DFT results

free-standing TiO2(110) thin film (rutile, P42/mnm, 4 cation layers), 2×1 cell, with 1 × (O replaced by 2 Cl) on each face per 38 Å² cell | one-shot HSE06 on r2SCAN+rVV10 orbitals and geometries (remark: this method missed its lab check; the k-mesh can miss a band edge) | ionization energy from the bulk VBM averaged over both surfaces: 8.80 eV
Ru50Ti50 with an amorphous structure, melt-quenched, atoms at rest | r2SCAN + Kubo-Greenwood on PBEsol geometries (remark: this method missed its lab check on glasses; a learned potential made the glass) | ρ_res: 167 uOhm cm
the reaction AlH(Me-amd)* → Al(Me-amd)* + H* on Al/Ru-terminated RuAl(110), Me-amd: N,N'-dimethylacetamidinate | rev-vdW-DF2 (remark: this method missed its lab check; the top lies below the separated reactants or products) | forward activation barrier from the adsorbed reactant: 0.09 eV
W [Im-3m, #229], randomly distributed Re_W substitutional defects, 25.0 per 100 lattice sites | PBEsol | density: 20.0 g cm⁻³ | volumetric strain with respect to the ideal crystal with an equal number of sites (error bar of at least 0.5 percentage points): -1.4 %
the aqueous cleavage of the Si-N bond of Si(NH2)2(OH)-NHSiH3 (a cluster model of silicon nitride) by acid hydrolysis with H3O⁺, 1 further explicit water, etchant at 1 mol/L, an alternative to the lowest path found, associative path | ωB97M-V/SMD//B3LYP-D4 (remark: this method missed its lab check; with so few waters the barrier may be far off; ωB97M-V's Si-N barriers are far below those from measured etch rates) | ΔG‡(25 °C, largest rise from reactants or any earlier minimum): 104.5 kJ/mol
Al(CH3)2F on Pt(111) | detailed balance with unit sticking on optB88-vdW//rev-vdW-DF2 (remark: the same calculation in rev-vdW-DF2 missed its lab check on binding energies; a bond is so stretched that an adsorbate may be little more than its pieces) | log10 of the thermal desorption rate constant k_des in s⁻¹ at 200 °C: -5.2 | log10 of the thermal desorption rate constant k_des in s⁻¹ at 300 °C: -1.1 | log10 of the thermal desorption rate constant k_des in s⁻¹ at 400 °C: 1.7
bare, unpassivated (110) InAs, surface In atom (bonded to 3 As, and to S of the adsorbate; 0.2 Å below the adsorbate-free surface's top heavy atom) beside the adsorbed product of the step H2S → SH* + H* (H2S dissociates at a bond to H), coverage 0.64 per nm² | r2SCAN+rVV10 (remark: the product may have lower forms) | shortest In-As bond distance: 2.62 angstrom | largest bond length d(In–As): 2.75 angstrom | distance from surface In to the bonded S atom of the adsorbate: 2.43 angstrom
the reaction Ru(acac)2(CO)2* → Ru(acac)(CO)2* + acac* on Ru(10-15) precovered with 5.9 CO per nm², 1.69 nm² cell, acac: acetylacetonate | RPBE//rev-vdW-DF2 (remark: the clean surface was searched harder than the layer; DFT didn't follow the whole path; it binds differently on the clean surface; the clean surface's value is doubtful) | change in apparent activation energy relative to the clean surface, both measured from the gas phase: 2.31 eV
amorphous indium zinc oxide with an atomic In:Zn ratio of 1:1, O atom (of a hydroxyl; neighbours Zn at 2.05 Å (which has 5 O), Zn at 2.05 Å (4 O); H at 0.974 Å; 0.97 Å from the defect) at interstitial H (charge -1; as a hydroxyl; nearest metals Zn at 2.5 Å, Zn at 2.7 Å, In at 2.8 Å, In at 2.8 Å and In at 3.0 Å) | LAK on r2SCAN geometries (remark: such values missed their lab check; a learned potential made the glass; it may ionize in a larger cell; metals trap two of the electrons, and in HSE06 such forms are almost never as stable as charge +1) | ¹⁷O quadrupolar coupling constant C_Q: -6.54 MHz | η_Q: 0.23
the aqueous cleavage of the Si-O bond of Si(OH)F2-OH by HF with H3O⁺, 3 further explicit waters, etchant at 1 mol/L, its parts already together, associative path | r2SCAN-D4/SMD//B3LYP-D4 (remark: this method missed its lab check) | relative Gibbs energy of TS1 (Si-F bond forming and H transfer, 25 °C, separated reactants taken as zero): 43.0 kJ/mol | G(first intermediate, adduct) − G(separated reactants) at 25 °C: 18.3 kJ/mol | Gibbs free energy change from the separated reactants to the second intermediate, an adduct, at 25 °C: 7.7 kJ/mol
SiN(CH3)2 on the Sc/Si-terminated ScSi(010) surface (c < a < b setting) | rev-vdW-DF2 | net QTAIM charge on the adsorbate: -0.87 e | adsorption-induced work function change at a coverage of one adsorbate per 1.16 nm²: 0.09 eV | highest adsorbate normal-mode frequency (harmonic approximation): 3007 cm-1
ordered In0.5Al0.5P [P-4m2, #115], point defect Ta_{Al}, with the pure elements as reservoirs | rev-vdW-DF2 with HSE06 band edges (remark: not checked against measurements) | defect formation energy with E_F halfway between the VBM and CBM: 2.56 eV | lowest-formation-energy charge state at midgap: 1 e
ordered Hf0.5Zr0.5O2 [Pc, #7], C_{O}–La_{Zr}, polar orthorhombic phase, Hf and Zr in alternate (001) planes, charge 0, spin 1/2, on the O site with 1 Hf and 2 Zr at a mean 2.11 Å, about C1 symmetry, nucleus: O with 2 Hf at 2.05 to 2.15 Å and 1 Zr at 2.14 Å, 2.86 Å from the atom with the most spin | r2SCAN on HSE06 geometries (remark: in a test radical the isotropic part was over 25% off the all-electron value) | isotropic hyperfine interaction with the oxygen-17 nucleus: -11.1 MHz | anisotropic part b of the ¹⁷O hyperfine interaction (A∥ = a_iso + 2b): -3.35 MHz
zinc-doped zinc blende BeO, 41.7 at.% on the cation sublattice, stress-free, one quasi-random Be28Zn20O48 cell | r2SCAN (remark: not checked against measurements) | a-axis lattice parameter: 4.110 angstrom
a single Ti adatom at a B step (with a triangular microfacet) of Au(111) | transition-state theory on PBEsol with r2SCAN+rVV10's prefactor (remark: the same calculation in r2SCAN+rVV10 missed its lab check on barriers; the adatom is metastable, as it's lower once it enters or rearranges the surface; the prefactor is assumed, and may be tenfold off) | step-edge diffusion hop rate per path along the lower side of the step at 25 °C: 5.8e+06 s⁻¹ | step-edge diffusion hop rate per path along the lower side of the step at 100 °C: 8.2e+07 s⁻¹ | step-edge diffusion hop rate per path along the lower side of the step at 250 °C: 1.7e+09 s⁻¹ | step-edge diffusion hop rate per path along the lower side of the step at 400 °C: 9.1e+09 s⁻¹
the transition state in the aqueous oxidation of the Ge-Ge bond of Ge(GeH3)2(OH)-GeH3 (a cluster model of germanium) by peracetic acid, 3 further explicit waters, etchant at 1 mol/L, one-step oxidation; at this point: 2 Ge-O bonds form, Ge-Ge breaks, O-O breaks and H transfer | B3LYP-D4/C-PCM | Ge-Ge bond distance (bond to the leaving group): 2.547 angstrom | abs(ν_imag): 482 cm-1 | interatomic distance r(Ge-O) for the developing bond: 2.134 angstrom | ∠(forming bond, bond to LG): 63 °
bare AlN(10-10), band of the C-H stretch of CH3 bonded to N (the 3rd highest in wavenumber of 6 such; one mode per cell) at the reacting site after the step Hf(NMe2)4 → Hf(NMe2)3* + NMe2*, 0.9 nm² cell | r2SCAN+rVV10 (remark: the product may have lower forms) | harmonic frequency ω: 3088 cm-1 | fundamental frequency in the Morse oscillator model: 2959 cm-1 | harmonic frequency ω of the deuterated analog (D for H): 2281 cm-1
a-Al2O3 functionalized with OH at 7.2 groups/nm², reacted Zr(NEtMe)4 (turned into C12H33N4Zr (with H from the slab, on O)), coverage 0.45 per nm² | r2SCAN on r2SCAN+rVV10 geometries (remark: one small patch, and a learned potential made the glass; the surface is metastable, as it has a lower form; other products may be lower) | adsorption-induced vacuum level shift ΔE_vac (relative to the surface without adsorbate): -0.51 eV
PtCl2(CO)2 adsorbed on Si-terminated PtSi(011) (axes b < a < c) precovered with 2.5 H per nm², 1.58 nm² cell | r2SCAN+rVV10//rev-vdW-DF2 (remark: the same calculation in rev-vdW-DF2 missed its lab check on clean surfaces; a pose with a barely broken bond is lower; an adsorbed state may be short-lived; it may split as it lands) | adsorption energy, with more negative values meaning stronger binding: -2.26 eV
pre-reaction complex of the gas-phase protolysis TiCl4 + CH3C(O)OH → Ti(CH3C(O)O)Cl3 + HCl, singlet | ωB97X-D3(BJ) | length of the Ti–Cl bond that is cleaved in the reaction: 2.26 angstrom | Mayer bond order of the Ti–Cl bond broken in the reaction: 0.94 | length of the H–O bond that is cleaved in the reaction: 0.99 angstrom | Mayer bond order of the H–O bond broken in the reaction: 0.89 | Ti-O bond distance (bond that forms during the reaction): 2.17 angstrom | Mayer bond order (MBO) of the Ti–O bond created during the reaction: 0.30
Si3N4 on Si(111), N atom (bonded to 1 H at 1.01 Å and 2 Si at 1.68 to 1.72 Å; 3.2 Å from the defect's centre; 5.0 Å into the amorphous Si3N4 from the other interface) at an N vacancy (charge +1; 4.2 Å into the amorphous Si3N4 from the interface) in a stack | PBEsol ΔSCF on HSE06 geometries (remark: atoms' shifts narrowly missed their lab check; one small model of the interface; atoms move off their sites) | N 1s chemical shift from the average binding energy in the bulk-like region of the amorphous Si3N4 in the absence of the defect: 0.41 eV | N 1s binding energy shift due to initial-state effects, relative to the line averaged over the interior of the amorphous Si3N4 before the defect is introduced: 0.17 eV | ΔBE(N 1s), final-state component, w.r.t. avg. BE inside defect-free a-Si3N4: 0.24 eV
zinc-blende CdTe, point defect Ru_{Cd}, net spin 3 μB at charge +1 and 4 μB at charge 0, in a metastable form at charge +1 | HSE06 (remark: a lower electronic state was found; such barriers missed their lab check, and real ones can be far lower) | classical activation energy for electron capture at charge +1, from the CC diagram: 0.83 eV
bond scission of adsorbed CHCCCHO that gives CHCCCH* and O* on iridium (100) | RPBE//rev-vdW-DF2 | forward activation barrier from the adsorbed reactant: 1.07 eV
CH2NH* → CH2N* + H* on the Al-terminated Ni2Al3(10-11) surface | optB88-vdW//rev-vdW-DF2 (remark: the same calculation in rev-vdW-DF2 missed its lab check; the surface itself rearranges) | forward activation barrier from the adsorbed reactant: 1.60 eV | transition-state energy referenced to the vapour-phase reactant: -1.08 eV